LAK on r²SCAN geometries run on amorphous InGaZnO4, O atom (neighbours Ga at 1.81 Å (which has 4 O), Zn at 1.97 Å (5 O), In at 2.10 Å (4 O); 3.81 Å from the defect) at interstitial H (charge -1; as H on metal; nearest metals Ga at 1.8 Å, In at 2.0 Å, Zn at 2.3 Å, Ga at 2.9 Å and In at 3.2 Å) (remark: such values missed their lab check; a learned potential made the glass; usually not the lowest form at this charge; includes a lasting rearrangement of the glass) finished: quadrupole coupling C_Q of ¹⁷O = 4.94 MHz, field-gradient asymmetry η = 0.47